RPBE at r2SCAN's lattice gives Si on As's site next to Te on As's site in zinc-blende GaAs (space group F-43m) (charge 0, Cs symmetry) an average distance between the defect Si and its 4 neighbouring Ga atoms in a supercell of 64 lattice sites sampled at a single k-point of 2.360 Å. DFT (PBEsol) gives Ce$_{Ga}$ in monoclinic Ga$_2$O$_3$ (defect with net charge +1 on a six-coordinate (octahedral) Ga site) an on-site IFC of Ce (softest axis) of 15.4 eV/Å², an on-site IFC of Ce (intermediate axis) of 21.7 eV/Å² and a maximum principal value of the onsite force-constant tensor Φ$_{ii}$ of the cerium atom of 26.2 eV/Å². G0W0@ωB97X-D3(BJ)//ωB97X-D3(BJ) predicts that gaseous c-C5F8 (name: octafluorocyclopentene) has an ionization energy of occupied level 1, counted from the highest, degenerate levels grouped of 11.7 eV, an ionization energy of occupied level 2, counted from the highest, degenerate levels grouped of 13.2 eV, an ionization energy of occupied level 3, counted from the highest, degenerate levels grouped of 14.0 eV, an ionization energy of occupied level 4, counted from the highest, degenerate levels grouped of 15.7 eV, an ionization energy of occupied level 5, counted from the highest, degenerate levels grouped of 15.8 eV and an ionization energy of occupied level 6, counted from the highest, degenerate levels grouped of 16.2 eV. r2SCAN on r2SCAN+rVV10 geometries gives an N atom (in C8H24N4Ta; bonded to 2 C and Ta; N-C 1.45 Å, N-Ta 2.00 Å; one of 2 alike) of reacted Ta(NMe2)5 (split into C8H24FN4Ta (with F from the slab, with no bond to the surface) and C2H6N (on Si)) on 2×1-reconstructed Si(100) slab with both atoms of every dimer singly F-terminated (at a coverage of 0.85/nm²) (remark: other products may be lower) a ground-state QTAIM charge of N of -1.26 e, a final-state partial charge on N from Bader analysis, including the charge of the core hole of -1.19 e, a number of electrons gained by the adsorbate on core-hole formation from Bader analysis, which overestimates the charge transfer of 0.13 and a CLS_max − CLS_min for N 1s over like atoms (initial state) of 0.17 eV. PBEsol ΔSCF on r2SCAN+rVV10 geometries gives a surface O atom (bonded to H and Hf, and to Si of the adsorbate; donating an H bond to Br; 0.1 Å above the adsorbate-free surface's top heavy atom) beside reacted SiBr4 (split into Br3Si (on Hf and O) and Br (on Hf)) on surface-hydroxylated m-HfO$_2$($\bar{1}$11) (2.3 OH_t and 2.3 OH_br per nm²) (at a coverage of 0.76/nm²) (remark: its lab check passed, but had no case like this; other products may be lower) an O 1s BE (vs. E$_{vac}$ of the adsorbate-free surface, one-point calibration to experiment) of 537.60 eV and an O 1s relative binding energy (substrate line set to zero) of 2.25 eV. r2SCAN+rVV10//rev-vdW-DF2 predicts that the reaction RhCp(CO)2* → Rh(cyclo[CCHCHCHCH])(CO)2* + H* on Rh(211) precovered with 7.3 CO per nm² (periodic surface cell of 1.78 square nanometres) (remark: the same calculation in rev-vdW-DF2 missed its lab check on clean surfaces' barriers; the barrier may be too high, as the path starts above the reactants' lowest state; the clean surface was searched harder than the layer; the slab's lower magnetic state isn't used) has a change in transition-state energy from the clean surface, with both energies relative to the gas of 1.86 eV. r2SCAN meta-GGA predicts that an O atom (bonded to 4 Zn; 2.74 Å from the defect) at an O vacancy holding one H (charge -1; as H on metal; the missing O was bonded to 3 In and 1 Zn; nearest metals In at 2.1 Å, In at 2.1 Å, In at 2.4 Å, Zn at 2.4 Å and Zn at 3.0 Å) in amorphous form of InGaZnO$_4$ (remark: such values missed their lab check; a learned potential made the glass; it may ionize in a larger cell; metals trap two of the electrons, and in HSE06 such forms are almost never as stable as charge +1) has a ¹⁷O quadrupolar coupling constant C_Q of 3.60 MHz and an EFG asymmetry parameter η of 0.12. HSE06 hybrid DFT predicts that V_Si near the SiO$_2$/Si$_{0.75}$Ge$_{0.25}$(001) interface (Si$_{0.75}$Ge$_{0.25}$ pseudomorphic to Si) (3.5 Å from interface 1 on the Si$_{0.75}$Ge$_{0.25}$ side, 1×Ge + 3×Si neighbours, ε$_F$ at the Si$_{0.75}$Ge$_{0.25}$ VBM, vs. Si) (remark: one site in one model; a nearby site is lower; a lower state of another sort isn't counted; includes a wider rearrangement of the stack; not converged with the cell's size; not checked against measurements) has an E^f (q = -1) of 4.37 eV. r2SCAN ΔSCF on r2SCAN+rVV10 geometries gives a surface Ti atom (bonded to 8 Si, and to Cl and Mo of the adsorbate; level with the adsorbate-free surface's top heavy atom; one of 2 alike) beside reacted MoCl5 (split into Cl3Mo (on Si and Ti) and 2 × Cl (on Ti)) on clean C54 TiSi$_2$(001) surface (at a coverage of 0.64/nm²) (remark: its lab check passed, but had no case like this; the thin slab distorts; the surface is metastable, as it has a lower form; may be in another magnetic state; its calibration, in a metal, may not carry over; other products may be lower; may include a change of magnetic state) a Ti 2p3/2 core-level binding energy relative to E$_F$ (calibrated against one experimental peak) of 453.58 eV. RPBE on rescaled r2SCAN geometries predicts that a free-standing 0.56 nm diameter [100] nanowire of Mo3Al (space group Pm-3n) (8 atoms per repeat, as Al2Mo6, 300 K, current along the wire) (remark: not checked against measurements) has a conductance in the ballistic limit of 4.17 G₀, a conductance per unit cross-section in the ballistic limit of 1.30 ×10¹⁵ S/m², a Sharvin conductance per unit area relative to the bulk value of 2.30 and a bulk-normalized conductivity (CRTA, same τ as bulk) of 3.21. r2SCAN+rVV10 gives a short-circuited Ir(111)/Hf$_{0.5}$Zr$_{0.5}$O$_2$(111)/Ir(111) capacitor with the film in the ferroelectric Pca2_1 phase (6 cation planes thick, ordered alloy, fcc Ir strained to fit the film, abrupt single-domain model, polarization counted from cubic fluorite, with 1/2 F added for each outermost cation at its top interface, polarized away from the top interface, planes counted from the interface that the polarization points away from) (remark: not checked against measurements) an average cation Bader charge in cation layer 1 of 2.66 e, an average cation Bader charge in cation layer 2 of 2.67 e, an average cation Bader charge in cation layer 3 of 2.67 e, an average cation Bader charge in cation layer 4 of 2.67 e, an average cation Bader charge in cation layer 5 of 2.67 e and an average cation Bader charge in cation layer 6 of 2.55 e. HSE06 hybrid DFT predicts that an N atom (bonded to 1 H at 1.00 Å and 3 Ga at 1.96 Å; bonded to the added H; 3.9 Å into the GaN from the interface at the Ga face (0001) of GaN) at interstitial H (charge +1; 5.0 Å into the GaN from the interface at the Ga face (0001) of GaN) in a stack of pseudomorphic Al$_{0.25}$Ga$_{0.75}$N/GaN(0001) (remark: one small model of the interface; the alloy is an ordered stand-in) has an IAO-derived net atomic charge q(N) in the ground state of -0.79 e. r2SCAN meta-GGA gives Be$_{i}$ migration in Nb (space group Im$\bar{3}$m) (remark: not checked against measurements; activation energies built on it missed their lab check) a 3D migration barrier of 0.21 eV. r2SCAN+rVV10 predicts that the etch step (*Ge)(*GeH)GeBr2 + Br2(g) → (*GeH)GeBr3 + *GeBr (Br2 breaking the Ge-Ge back bond; once the site has reacted with 1 HBr) on Ge(110) with one H on each top Ge atom (in-plane supercell area: 1.36 nm2) has a length of the new Ge-Br bond in the product (shorter of two) of 2.32 Å and a length of the new Ge-Br bond in the product (longer of two) of 2.36 Å. PBEsol ΔSCF on r2SCAN+rVV10 geometries gives an O atom (bonded to 3 W of the surface) of reacted SOCl2 (split into S (on W), O (on W) and 2 × Cl (on W)) on bare (110)-oriented tungsten surface (at a coverage of 0.88/nm²) (remark: not checked against measurements; other products may be lower) an O 1s binding energy shift relative to O bonded to S in gas-phase SOCl$_2$ (work function of the adsorbate-free surface added) of -3.50 eV. r2SCAN with HSE06 band edges gives Ru$_{Ba}$ in tetragonal TiBaO$_3$ (remark: the perfect host is probably unstable at 0 K; a further charge may be stable) a highest stable charge state of 4 e. HSE06 (partly with r2SCAN force constants) + T-matrix and Boltzmann transport predicts that H$_{P}$ in cubic BP (q = -1, spin 1/2, with off-center relaxation of H, phonon-electron scattering omitted) (remark: the same calculation in r2SCAN missed its lab check on dopants that give free carriers; leaves out scattering by the defect's spin or reorientation; rough, as it's largely extrapolated to long waves; from a small supercell, whose images affect the defect strongly) has a phononic thermal conductivity at 300 K with 1 × 10²¹ defects per cubic centimetre of 53.0 W m⁻¹ K⁻¹. rev-vdW-DF2 on r2SCAN+rVV10 geometries predicts that the reaction Si-H + HCl → Si-Cl + H2 of one molecule with one Si-H bond in hydrogenated a-Si containing 10 atomic percent hydrogen (represented by H$_{12}$Si$_{108}$) (at one representative 1.5 Å bond, attacked Si with bond lengths Si–H 1.50 Å and Si–Si 2.38, 2.39 and 2.41 Å, leaving H bonded to 1 Si) (remark: barely checked against measurements; a learned potential made the glass; some cells of the glass have a lower form; probably about 0.2 eV too low, to judge by coupled cluster on molecules) has a saddle-point energy (isolated molecule + pristine glass taken as zero) of 1.03 eV. LC-ωPBE-D3(BJ)/SMD//B3LYP-D4 gives Si–O bond cleavage in Si(OH)$_3$-OSi(NH$_2$)$_3$ (silicon oxynitride cluster model) via acid hydrolysis with H$_3$O⁺ in water (with 3 extra explicit water molecules and 1 M etchant, via an associative route) (remark: this method missed its lab check; the change with temperature is unreliable) a per-bond log10 TST rate (rate in s⁻¹) for 1 M etchant at T = 80 °C of -1.6 and a per-bond log10 TST rate (rate in s⁻¹) for 1 M etchant at T = 160 °C of 0.7. r2SCAN meta-GGA predicts that the H$_{i}$-As$_{Si}$ associate in 4H-SiC (hexagonal Si site, spin moment 0 μB in charge state +2 and 1 μB in charge state +1, metastable in charge state +1) (remark: a lower electronic state was found; one charge is never the lowest (negative U); the pair isn't bound at some charges; one vibration describes it poorly; such values missed their lab check) has an electron–phonon coupling strength (Huang–Rhys factor) in charge state +2, from the geometry of charge state +1 of 17, an effective phonon energy ħΩ in charge state +2, along the +2/+1 configuration coordinate of 141 meV and an effective phonon energy ħΩ in charge state +1, along the +2/+1 configuration coordinate of 73 meV. r2SCAN meta-GGA predicts that an In atom (bonded to 6 O; 3.61 Å from the defect) at interstitial H (charge -1; as a hydroxyl; nearest metals Zn at 2.3 Å, Zn at 2.4 Å, Ga at 2.6 Å, In at 2.6 Å and In at 3.0 Å) in amorphous In-Ga-Zn-O (In:Ga:Zn = 1:3:2) (remark: not checked against measurements; a learned potential made the glass; metals trap two of the electrons, and in HSE06 such forms are almost never as stable as charge +1; without the cell's charged background, about 0.2 eV higher per unit of positive charge; with the core hole its sign may differ) has an initial-state In 1s core-level shift (CLS) from the mean In binding energy in the defect-free film of -0.31 eV and a change in the atom's initial-state In 1s binding energy on introducing the defect of 0.00 eV. harmonic transition-state theory on optB88-vdW//rev-vdW-DF2 predicts that the reaction Cu(Me-amd)* → Cu* + Me-amd* on Al-terminated θ-CuAl2(001) precovered with 2.7 CH3CH(CH2)CH3 per nm² (1.46 nm² cell, Me-amd: N,N'-dimethylacetamidinate) (remark: the same calculation in rev-vdW-DF2 missed its lab check on clean surfaces' barriers; the saddle has no imaginary mode on a rigid slab; the surface itself rearranges; the search may have missed a lower arrangement of the layer; may be too fast, as any rise to the separated fragments isn't counted) has a log10 of the reactive sticking coefficient at 300 °C, neglecting site blocking by the layer of 0.0. RPBE//rev-vdW-DF2 predicts that the elementary step Pt(CH$_2$CHCH$_2$)* + * → Pt(CH$_2$CCH$_2$)* + H* on Pt(111) has an activation energy from the adsorbed reactant of 1.31 eV. ωB97M-V/SMD//B3LYP-D4 with no outer waters predicts that the [Ge(C$_4$H$_4$O$_5$)(OH)$_3$]⁻ anion in water (trigonal bipyramidal, singlet, ligand bound by 1 alcohol O and 1 carboxyl O, protonated at carboxyl O; ligand, in any protonation state: L-malate) has an E(HOMO) of -10.080 eV, an E(LUMO) (may correspond to a diffuse state) of 0.696 eV, a ΔG$_{solv}$ (implicit solvent) of -258.5 kJ mol⁻¹ and a total dipole moment (COM origin) of 7.21 D. harmonic transition-state theory on optB88-vdW//rev-vdW-DF2 gives the reaction CHCHCHCHCCHCH* → CHCHCCHCHCHC* + H* on Ni/Si-terminated NiSi(010) (axes b < a < c) (remark: the same calculation in rev-vdW-DF2 missed its lab check on barriers; the surface itself rearranges) a log10 of the reverse rate constant in s⁻¹ at 300 °C, per site at unit coverages of -1.0. r2SCAN+rVV10 predicts that polar o-ZrO$_2$ with 6.25% of the cations replaced by Er and 1.56% of the O sites left vacant as compensation ((001) epitaxial film, biaxial strain of -2%, alloy modelled by one Zr$_{30}$Er$_2$O$_{63}$ SQS, spatially uniform switching where the spacer layers turn polar and the polar layers turn into spacers) (remark: this method missed its lab check; real films switch at far lower fields) has an intrinsic coercive field from the maximum slope of the switching path, forward of 8.3 MV/cm and an intrinsic E$_c$ from the steepest slope of the path (backward) of 6.2 MV/cm. PBEsol + non-self-consistent spin-orbit coupling on rescaled r2SCAN geometries predicts that a freestanding NW (wire axis ∥ [10$\bar{1}$0], D = 0.56 nm) of Re (space group P6$_3$/mmc) (8 atoms/cell, 300 K, I ∥ wire axis) (remark: not checked against measurements) has a ballistic conductance at E − E$_F$ = -0.2 eV of 3.18 G₀, a ballistic conductance at E − E$_F$ = -0.1 eV of 2.81 G₀, a ballistic conductance at E − E$_F$ = +0.1 eV of 3.40 G₀ and a ballistic conductance at E − E$_F$ = +0.2 eV of 3.22 G₀. r2SCAN meta-GGA predicts that the fcc Al Σ13 (510)[001] symmetric tilt GB with Ti at the boundary (taking the place of aluminum atoms, 2.46 solute atoms per square nanometre) has a minimum Ti-Al distance of 2.74 Å and a grain boundary expansion relative to the clean boundary, measured along the boundary normal of -0.11 Å. PBEsol on r2SCAN geometries predicts that an additional ruthenium atom in the amorphous GeO$_2$ matrix (in charge state -1, E$_F$ = (E$_{VBM}$ + E$_{CBM}$)/2, averaged over the most favourable site per cell) (remark: not checked against measurements; a learned potential made the glass) has a heat of solution relative to bulk Ru of 4.05 eV and a solution energy referenced to the isolated Ru atom of -3.72 eV. ωB97M-V/C-PCM//B3LYP-D4 gives Si(OSiH$_3$)(OH)$_2$–OSiH$_3$ + H2O (aqueous Si–O cleavage, SiO$_2$ cluster model) (extra explicit H2O: 2, medium: pure water, mechanism: associative) (remark: this method missed its lab check; the change with temperature is unreliable) a log10 of the per-bond transition state theory rate in s⁻¹ at 80 °C in pure H2O of -3.4 and a log10 of the per-bond transition state theory rate in s⁻¹ at 160 °C in pure H2O of -2.4. r2SCAN meta-GGA predicts that a Zn atom (bonded to 4 O at 1.93 to 1.98 Å) in amorphous In-Ga-Zn-O (In:Ga:Zn = 1:1:4) (quenched sample no. 6, free of defects) (remark: such values missed their lab check; a learned potential made the glass) has a C_Q(⁶⁷Zn) of 11.6 MHz and an EFG asymmetry parameter η of 0.41. RPBE on r2SCAN geometries gives Ni on Al's site in IrAl (space group Pm-3m) (remark: not checked against measurements; may not be converged with the cell's size) a Ni impurity formation energy, referenced to bulk Ni and bulk Al of 1.36 eV.